Compound & Space group & Case & Method & Calculated smallest direct gap [eV] & measured \\
\hline
K2PbHfTe4 & P2/m & - & AM05 & 0.410 & - \\
magnesium selenide & P4₂/mnm, No. 136 & +1.6% biaxial strain in the (100) plane, other dimensions held & HSE & 3.478 & unstrained MgSe (zincblende, F-43m): band gap 4.0 eV \\
SnSi3 & Pmmn & - & TASK & 0.900 & - \\
Na3Ag3Sb2 & R-3m & - & M08-SO & 2.780 & - \\